{"formula": "In2Al3Sb5", "sg": "Cm, no. 8", "case": "neutral Sb self-interstitial, 30-atom cell, from the pure elements", "xc": "PBE", "formation energy [eV]": 2.45}
{"formula": "LaAgOS", "sg": "P4/nmm, no. 129", "case": "(1 0 0) facet, 16.4 Å film", "xc": "HSE06+D3(BJ)-ATM", "calculated smallest direct gap [eV]": 2.040}